Task: estimate the PET-OMAD-S (machine-learned potential) result for hexagonal niobium diselenide (space group P6_3/mmc) (remark: doubtful: it includes the strain energy of another functional's geometry).
Answer: formation energy per atom -0.88 eV atom⁻¹